Calculated properties

According to r2SCAN meta-GGA, the (100) surface of NiTa2O6 (P42/mnm) (7.1 Å film) has a surface energy of 1.36 J/m^2.
According to r2SCAN meta-GGA, the (001) KLiCu2Cl4 surface (I222) (12.0 Å film) has an ionization energy of 5.36 eV.
At the M06-HF level, TaNb3O10 (P1) shows a calculated largest Eg near the Fermi energy of 10.83 eV and a calculated E_gap (HOMO-LUMO) of 10.83 eV.
According to r2SCAN meta-GGA, the point defect As_C in CsAgC2 (P4_2/mmc) (1 in 16) has a net spin magnetic moment per cell of 1 μ_B and a maximum site-projected spin moment of 0.318 μ_B.
At the r2SCAN meta-GGA level, Ti2PdSiGe (Pmc2_1) shows a calculated density of 6.612 g cm⁻³, a mean nearest-neighbour distance of 2.473 Å, a lattice parameter a of 3.782 Å, a lattice parameter b of 6.347 Å, a c of 6.337 Å and an average distance from Si to its 9 nearest neighbors of 2.574 Å.
According to r2SCAN meta-GGA, a (001) thin film of AgNiO2 (about 7 Å thick (on the ordered crystal's own axes), with Na for the outermost Ag) has a maximum site-projected spin moment of 0.939 μ_B.
At the r2SCAN meta-GGA level, the (110) MgHfCuZn surface (F-43m) (4.5 Å film) shows a work function of 3.95 eV.
According to SOGGA, a neutral Mg-on-Cd antisite (next to 3 S and 1 Se) in MgCd4S3Se2 (P1) (30-atom cell, from the pure elements) (remark: doubtful: it includes the strain energy of another functional's geometry) has a formation energy of -1.39 eV.
According to r2SCAN+rVV10, CoCu (R-3m) has a total magnetic moment per atom of 0.88 μB per atom.
At the HISS level, In8GaSi (P1) shows a calculated band gap Eg of 0.00 eV.
At the r2SCAN meta-GGA level, the point defect Vac_Sn× in Ba3Au9Sn2 (C2/m) (28-atom cell, from the pure elements) shows a formation energy of 0.86 eV.
According to PET-OMat-S (machine-learned potential), the (100) Rh3In surface (I4/mmm) (3.9 Å film) has a surface energy of 1.64 J/m^2.